crystal	symmetry	system	method	remark	result
one hydrogen atom introduced into the amorphous Ru$_{80}$P$_{20}$ structure	-	strongest binding site in one cell, Ru neighbor distances 1.74/1.83/2.11 Å	r2SCAN meta-GGA	a learned potential made the glass	Bader charge on H -0.15 e; rough estimate of the partial volume of hydrogen 1.7 Å3; largest displacement of any host atom (here P) 0.16 Å
Al2O3	R-3c	cleavage through a sheet of interstitial H in the (01-12) plane, corundum-type structure, 2.05 H per nm² or 1 per 2 primitive cells of the plane, neutral cell, cut between atomic planes 1.35 Å apart, with O outermost on both sides, with H in the crystal before cleaving	r2SCAN meta-GGA	-	Bader charge on H -0.09 e; shortest H-Al interatomic distance 1.928 Å; local magnetic moment on H 0.37 μ_B; out-of-plane expansion at the sheet 0.03 Å
an O vacancy holding one H in amorphous In-Si oxide (In:Si = 14:1)	-	charge 0, with H bonded to In at 1.81 Å, In at 1.98 Å, and 2.69 Å from the nearest O	r2SCAN meta-GGA	a learned potential made the glass	Bader charge of H -0.42 e
O vacancy holding one H in amorphous In-Ge oxide (In:Ge = 5:1)	-	net charge 0, H bridging three In atoms at 1.93, 2.35 and 2.38 Å, minimum H–O separation 2.81 Å	r2SCAN meta-GGA	a learned potential made the glass	Bader charge of H -0.50 e
elemental tantalum	P4$_2$/mnm	point defect H$_{\mathrm{i}}$, alternative low-energy site, H coordinated by 4 Ta, 1.87 Å from the nearest ideal Ta position	r2SCAN meta-GGA	-	Bader charge on H -0.70 e; Bader atomic volume of hydrogen 4.6 Å3